Calculated properties

| formula | symmetry | method | remark | energy of mixing from CaZrNb2O8 and SrZrNb2O8 in the C2 structure [meV/atom] |
|---|---|---|---|---|
| SrCaZr2Nb4O16 | C2 | DFT-LDA | doubtful: it includes the strain energy of another functional's geometry | 1.331 |